Calculated properties

HISS gives a phosphorus-site vacancy (V$_{P}$) in zinc-blende GaP (overall spin moment 1 μB when the defect charge is +2, 0 μB when it is +1) (remark: one charge is never the lowest (negative U); such values missed their lab check) an emission FWHM at 0 K for electron capture in charge state +2 of 0.16 eV.
HISS gives indium-site zinc (Zn$_{In}$) in bixbyite In$_2$O$_3$ (In site, CN = 6 (O), d$_{avg}$ = 2.19 Å, M = 2 μB (q = +1), 1 μB (q = 0)) (remark: the same atoms are lower as another defect; such values missed their lab check) an emission FWHM at 0 K for electron capture in charge state +1 of 0.50 eV.
HISS gives oxygen-site fluorine (F$_{O}$) in wurtzite BeO [#186] (spin magnetic moments of 1 and 0 μB in charge states -2 and -3, respectively, metastable in charge state -3) (remark: one charge is never the lowest (negative U); such values missed their lab check) a PL FWHM (0 K, hole capture, initial charge -3) of 0.71 eV.
DD-r2SCAN predicts that Be on C's site next to a vacancy of C in C [Fd-3m] (net spin 0 μB at charge 0 and 1 μB at charge -1) (remark: such values missed their lab check) has a PL FWHM (0 K, hole capture, initial charge -1) of 0.23 eV.
r2SCAN meta-GGA gives Si on Hf's site in HfZrO4 [Pc] (net spin 0 μB at charge 0 and 1 μB at charge -1, in a metastable form at charge -1) (remark: it has rearranged away from the named sites; the host also self-traps holes; such values missed their lab check) a PL FWHM (0 K, hole capture, initial charge -1) of 0.54 eV.
HISS gives silicon-site iron (Fe$_{Si}$) in 3C-SiC (overall spin moment 3 μB when the defect charge is +1, 4 μB when it is 0) (remark: such values missed their lab check) an emission FWHM at 0 K for electron capture in charge state +1 of 0.38 eV.
HISS gives lanthanum-site tin (Sn$_{La}$) in A-type La$_2$O$_3$ (overall spin moment 1 μB when the defect charge is 0, 0 μB when it is -1) (remark: one charge is never the lowest (negative U); such values missed their lab check) an emission FWHM at 0 K for electron capture in charge state 0 of 0.55 eV.
HSE06 hybrid DFT gives Si on Hf's site next to W on Hf's site in monoclinic HfO2 [P21/c] (net spin 2 μB at charge -2 and 1 μB at charge -3, in a metastable form at charge -2) (remark: the pair isn't bound at some charges; the host also self-traps holes; such values missed their lab check) a PL FWHM (0 K, hole capture, initial charge -3) of 0.49 eV.
HISS predicts that Hf on Al's site next to a vacancy of N in wurtzite AlN [P63mc] (net spin 1 μB at charge -1 and 0 μB at charge -2) (remark: such values missed their lab check) has a PL FWHM (0 K, hole capture, initial charge -2) of 0.52 eV.
r2SCAN meta-GGA predicts that a vacancy–fluorine defect pair (V$_{Ga}$–F$_{i}$) in wurtzite GaN (overall spin moment 2 μB when the defect charge is 0, 1 μB when it is -1) (remark: the same atoms are lower as another defect; the spin is unsure; such values missed their lab check) has an emission FWHM at 0 K for electron capture in charge state 0 of 0.32 eV and a PL FWHM (0 K, hole capture, initial charge -1) of 0.33 eV.
HISS gives zirconium-site iridium (Ir$_{Zr}$) in monoclinic ZrO$_2$ (overall spin moment 1 μB when the defect charge is -2, 0 μB when it is -3) (remark: one charge is never the lowest (negative U); the host also self-traps holes; such values missed their lab check) a PL FWHM (0 K, hole capture, initial charge -3) of 0.47 eV.
DD-r2SCAN gives a zinc–hydrogen defect pair (Zn$_{Ga}$–H$_{i}$) in β-Ga$_2$O$_3$ [#12] (Ga site, CN = 4 (O), d$_{avg}$ = 1.84 Å, M = 1 μB (q = +1), 0 μB (q = 0)) (remark: such values missed their lab check) an emission FWHM at 0 K for electron capture in charge state +1 of 0.60 eV.